First-principles data

Task: estimate the r²SCAN result for O vacancy with added N near the amorphous HfO2/amorphous In3GaZn2O8 interface (2.9 Å from interface 1 on the amorphous In3GaZn2O8 side) (remark: one site in one model; the glass itself may hold the carrier; includes a wider rearrangement of the stack; the same calculation in HSE06 missed its lab check).
Answer: +3/+2 trap level above the valence band edge of amorphous In3GaZn2O8 0.54 eV

Q: What does r²SCAN give for O-vacancy defect near the interface of an amorphous Al2O3 film on amorphous In3GaZn2O8 (5.2 Å from interface 2 in a-In3GaZn2O8, coordinated by 2 In and 2 Zn) (remark: one site in one model; a metastable level in HSE06; the glass itself may hold the carrier; the same calculation in HSE06 missed its lab check)?
A: The +1/0 trap level above the valence band edge of amorphous In3GaZn2O8 is 0.94 eV.